| formula | case | theory | remark | result |
|---|---|---|---|---|
| InGaZnO₄ in the amorphous phase | O atom (bonded to 2 Ga and 1 Zn; to 1 In, 1 Ga and 1 Zn without the defect; 1.69 Å from the defect) at an O vacancy (charge +2; the missing O was bonded to 1 Ga and 3 Zn; nearest metals Zn at 2.1 Å, Zn at 2.1 Å, Ga at 2.1 Å, Zn at 2.3 Å and Ga at 3.1 Å) | HSE06 on r2SCAN geometries | such values missed their lab check; a learned potential made the glass; the sign means little, as η is near 1 | quadrupole coupling C_Q of ¹⁷O 4.81 MHz |
| amorphous InGaZnO_x (In/Ga/Zn molar ratio 10/1/1) | O atom (bonded to 3 In and 1 Zn; 3.09 Å from the defect) at interstitial H (charge -1; as a hydroxyl; nearest metals In at 2.6 Å, Ga at 2.7 Å, In at 2.7 Å, In at 2.7 Å and In at 2.8 Å) | HSE06 on r2SCAN geometries | such values missed their lab check; a learned potential made the glass; it may ionize in a larger cell; metals trap two of the electrons, and in HSE06 such forms are almost never as stable as charge +1 | quadrupole coupling C_Q of ¹⁷O 4.86 MHz |
| amorphous InGaZnO_x (In/Ga/Zn molar ratio 2/1/1) | O atom (bonded to 2 In and 1 Ga; 3.00 Å from the defect) at an O vacancy holding one H (charge +1; as H on metal; the missing O was bonded to 1 In and 2 Ga; nearest metals In at 1.9 Å, Ga at 2.4 Å, Ga at 2.7 Å, Zn at 3.2 Å and Zn at 3.3 Å) | r2SCAN | such values missed their lab check; a learned potential made the glass | quadrupole coupling C_Q of ¹⁷O 5.99 MHz; field-gradient asymmetry η 0.22 |
| amorphous In-Ga-Zn oxide (In:Ga:Zn = 3:1:2) | O atom (bonded to 3 Ga at 1.87 to 1.89 Å), defect-free, quenched sample 7 | r2SCAN with semicore states | such values missed their lab check; a learned potential made the glass | quadrupole coupling C_Q of ¹⁷O 5.33 MHz |
| In-Zn-O in the amorphous phase (In:Zn at. ratio 1:3) | O atom (bonded to 4 Zn; 3.52 Å from the defect) at interstitial H (charge -1; as a hydroxyl; nearest metals Zn at 2.4 Å, Zn at 2.4 Å, In at 2.5 Å, In at 2.6 Å and Zn at 3.4 Å) | HSE06 on r2SCAN geometries | such values missed their lab check; a learned potential made the glass; it may ionize in a larger cell; metals trap two of the electrons, and in HSE06 such forms are almost never as stable as charge +1 | quadrupole coupling C_Q of ¹⁷O 2.64 MHz |
| amorphous InGaZnO_x (In/Ga/Zn molar ratio 5/1/6) | O atom (bonded to 4 In; 2.82 Å from the defect) at an O vacancy (charge +2; the missing O was bonded to 2 In and 1 Zn; nearest metals Zn at 2.1 Å, In at 2.4 Å, In at 2.4 Å, Zn at 3.0 Å and In at 3.3 Å) | HSE06 on r2SCAN geometries | such values missed their lab check; a learned potential made the glass; includes a lasting rearrangement of the glass | quadrupole coupling C_Q of ¹⁷O 1.09 MHz |
| amorphous In-Ga-Zn oxide (In:Ga:Zn = 1:1:4) | O atom (bonded to 1 In, 1 Ga and 2 Zn at 1.86 to 2.46 Å), defect-free, quenched sample 4 | r2SCAN with semicore states | such values missed their lab check; a learned potential made the glass | quadrupole coupling C_Q of ¹⁷O -3.06 MHz |
| amorphous In-Ga-Zn oxide (In:Ga:Zn = 3:1:1) | O atom (bonded to 2 In and 1 Ga; 2.93 Å from the defect) at interstitial H (charge +1; as a hydroxyl; nearest metals In at 2.6 Å, In at 2.6 Å, In at 3.0 Å, Ga at 3.2 Å and In at 3.8 Å) | HSE06 on r2SCAN geometries | such values missed their lab check; a learned potential made the glass | quadrupole coupling C_Q of ¹⁷O 6.18 MHz |
| amorphous InGaZnO_x (In/Ga/Zn molar ratio 4/2/3) | O atom (bonded to 2 In and 2 Zn; 3.08 Å from the defect) at an O vacancy holding one H (charge -1; as H on metal; the missing O was bonded to 3 In and 1 Zn; nearest metals In at 1.9 Å, In at 2.2 Å, In at 2.2 Å, In at 2.4 Å and Zn at 2.9 Å) | r2SCAN | such values missed their lab check; a learned potential made the glass; it may ionize in a larger cell; metals trap two of the electrons, and in HSE06 such forms are almost never as stable as charge +1 | quadrupole coupling C_Q of ¹⁷O 3.07 MHz; field-gradient asymmetry η 0.54 |